{"formula": "O6Pb2TiZr", "sg": "P4mm", "case": "ion: Cu, by: interstitial, directions: 1", "xc": "a learned potential (on structures that it relaxed and DFT didn't)", "migration barrier for interstitial Cu along the easiest path, by a learned potential [eV]": 0.82}
{"formula": "BaSr2O3", "sg": "P-3m1", "case": "ion: Cu, by: interstitial, directions: 1", "xc": "a learned potential (on structures that it relaxed and DFT didn't)", "migration barrier for interstitial Cu along the easiest path, by a learned potential [eV]": 0.42}